Computed values

[PBE0-D3(BJ) on r²SCAN+rVV10 geometries] non-crystalline SiO2 with 1 mol of OH per 6 mol of Si (simulation cell Si36O75H6), one Kr atom, energetically preferred site in one glass model, centered 3 Å from the nearest atom of the unperturbed network, closest approach Kr–O at 3.15 Å (remark: not checked against measurements; the glass is a bond-switching model): solution energy (from the free gas, negative if bound) = -0.19 eV
[r²SCAN on r²SCAN+rVV10 geometries] low-k organosilicate glass (SiCOH) with a 1:1 CH3:Si ratio (Si22C22O33H66 supercell), one CH4 molecule, deepest energy well in a single cell, centered 2.64 Å from the closest atom of the undisturbed matrix, with a closest H–H contact of 2.31 Å (remark: not checked against measurements; the glass is a bond-switching model): solution energy (from the free gas, negative if bound) = -0.04 eV
[r²SCAN+rVV10] non-crystalline Nb2O5, one He atom, energetically preferred site in one glass model, centered 3.05 Å from the nearest atom of the unperturbed network, closest approach He–O at 3.06 Å (remark: not checked against measurements; a learned potential made the glass): solution energy (from the free gas, negative if bound) = -0.05 eV, zero-point correction to the solution energy = 0.02 eV
[r²SCAN] Re atom dissolved interstitially in amorphous Ti37Al27C36, optimized from starting points in the largest free-volume pockets, avg. over sites (remark: not checked against measurements; a learned potential made the glass): solution energy (against bulk Re) = 0.04 eV
[HSE06 on r²SCAN geometries] Zn atom dissolved interstitially in amorphous Al2O3, total charge +1, EF halfway between the band edges, sample mean over cells with the metal at each cell's lowest-energy site (remark: not checked against measurements; a learned potential made the glass): solution energy (against a free Zn atom) = 0.23 eV
[r²SCAN] Ti2N (space group P42/mnm), Ni on Ti's site, rich limits set by the pure elements or spontaneous vacancies, ignoring other compounds (remark: not checked against measurements): solution energy (Ti-rich, Ni from bulk Ni) = 2.66 eV, solution energy (N-rich, Ni from bulk Ni) = 0.46 eV
[rev-vdW-DF2 on r²SCAN+rVV10 geometries] Si36N22C28H54 model of a-SiCN:H at 39 at% H, one CO2 molecule, energetically preferred site in one glass model, centered 2.13 Å from the nearest atom of the unperturbed network, closest approach C–H at 2.25 Å (remark: not checked against measurements; the glass is a bond-switching model; for the intact gas, which may also react with the glass): solution energy (from the free gas, negative if bound) = -0.28 eV
[r²SCAN+rVV10] a-SiOCN containing 11 at.% H (Si40O40N18C10H14 cell), one H2 molecule, deepest energy well in a single cell, centered 2.63 Å from the closest atom of the undisturbed matrix, with a closest H–H contact of 2.58 Å (remark: not checked against measurements; the glass is a bond-switching model): solution energy (from the free gas, negative if bound) = -0.14 eV, zero-point correction to the solution energy = 0.05 eV
[DD-PBE0 on r²SCAN geometries] Ru interstitial in amorphous SiOCN with an H content of 11%, total charge +2, EF halfway between the band edges, sample mean over cells with the metal at each cell's lowest-energy site (remark: not checked against measurements; the glass is a bond-switching model): solution energy (against a free Ru atom) = -0.09 eV
[HSE06 on r²SCAN geometries] interstitial La atom in hydrogenated amorphous carbon (a-C:H) containing 36 at.% H, q = 0, average of the lowest-energy sites of the cells (remark: not checked against measurements; the glass is a bond-switching model; the glass settled further in some cells): solution energy (against a free La atom) = -3.22 eV
[optB86b-vdW on r²SCAN geometries] copper (space group Fm-3m, cubic), Al substitutional (remark: not checked against measurements): solution energy (against bulk Al) = -0.66 eV
[PBEsol on rescaled r²SCAN geometries] tantalum mononitride (space group P-62m, hexagonal), chlorine trapped by the tantalum vacancy, lowest in energy of the symmetry-distinct Ta sites, Cl coordination: 1 Ta + 6 N, incl. vacancy formation relative to elemental Ta, HCl reacting to give trapped Cl and free H2 (remark: not checked against measurements): solution energy (without zero-point energy) = 6.72 eV, solution energy (with zero-point energy from r2SCAN) = 6.73 eV
[r²SCAN] molybdenum mononitride (space group Pnma, orthorhombic), interstitial Al (remark: not checked against measurements; the perfect host can distort, which makes this less sure): solution energy (against bulk Al) = 6.25 eV
[r²SCAN+rVV10 on r²SCAN geometries] an extra Rh atom in organosilicate glass (SiCOH) with one methyl group to each Si, charge +2, Fermi level at mid-gap, mean over cells' lowest sites (remark: not checked against measurements; the glass is a bond-switching model): solution energy (against bulk Rh) = 6.71 eV, solution energy (against a free Rh atom) = 0.92 eV
[PBE0-D3(BJ) on r²SCAN+rVV10 geometries] reduced-density amorphous SiO2, one NH3 molecule, energetically preferred site in one glass model, centered 2.32 Å from the nearest atom of the unperturbed network, closest approach H–O at 1.94 Å (remark: not checked against measurements; the glass is a bond-switching model): solution energy (from the free gas, negative if bound) = -0.69 eV
[r²SCAN+rVV10] non-crystalline AlN, one N2 molecule, deepest energy well in a single cell, centered 2.19 Å from the closest atom of the undisturbed matrix, with a closest N–N contact of 2.27 Å (remark: not checked against measurements; a learned potential made the glass; for the intact gas, which may also react with the glass; the gas is partly an ion, which semilocal DFT favours): solution energy (from the free gas, negative if bound) = 3.02 eV, zero-point correction to the solution energy = 0.08 eV
[optB86b-vdW on r²SCAN geometries] dimolybdenum nitride (space group I41/amd, tetragonal), interstitial Ti (remark: not checked against measurements; the host's order may not be its lowest; the perfect host can distort, which makes this less sure; a lower, rearranged form of the interstitial may be missing): solution energy (against bulk Ti) = 4.39 eV
[PBE0-D3(BJ) on r²SCAN+rVV10 geometries] amorphous Ga2O3, one He atom, at one cell's lowest site, centred 2.51 Å from the nearest atom of the undisturbed glass, closest contact He to O 2.54 Å (remark: not checked against measurements; a learned potential made the glass): solution energy (from the free gas, negative if bound) = 0.09 eV
[r²SCAN+rVV10] non-crystalline ZrO2, one Kr atom, energetically preferred site in one glass model, centered 1.62 Å from the nearest atom of the unperturbed network, closest approach Kr–O at 2.70 Å (remark: not checked against measurements; a learned potential made the glass; bonds of the glass change): solution energy (from the free gas, negative if bound) = 2.47 eV, zero-point correction to the solution energy = 0.03 eV
[r²SCAN+rVV10 on r²SCAN geometries] an extra Cu atom in amorphous Ge2As3Se5, charge +2, Fermi level at mid-gap, mean over cells' lowest sites (remark: not checked against measurements; a learned potential made the glass; the guest binds to a flaw of the glass in some cells; charge or spin leaves the guest in some cells): solution energy (against bulk Cu) = 1.02 eV, solution energy (against a free Cu atom) = -3.11 eV
[PBEsol on rescaled r²SCAN geometries] tungsten disilicide (space group I4/mmm, tetragonal), interstitial B, most favorable B site, 4 Si + 4 W coordination, μ_B = μ(α-rhombohedral B) (remark: not checked against measurements): solution energy (without zero-point energy) = 2.76 eV
[r²SCAN+rVV10] P2O5-SiO2 glass with an atomic ratio Si:P of 8:1 (model composition Si32P4O74), one Ne atom, energetically preferred site in one glass model, centered 2.93 Å from the nearest atom of the unperturbed network, closest approach Ne–O at 2.94 Å (remark: not checked against measurements; the glass is a bond-switching model): solution energy (from the free gas, negative if bound) = -0.16 eV, zero-point correction to the solution energy = 0.01 eV
[r²SCAN] Si atom dissolved interstitially in amorphous Ta36Si14N50, optimized from starting points in the largest free-volume pockets, avg. over sites (remark: not checked against measurements; a learned potential made the glass; the glass settled further at some sites): solution energy (against bulk Si) = 0.71 eV
[optB86b-vdW on r²SCAN geometries] tantalum metal (space group P42/mnm, tetragonal), Cu substitutional, most favorable crystallographically distinct site (remark: not checked against measurements): solution energy (against bulk Cu) = 0.20 eV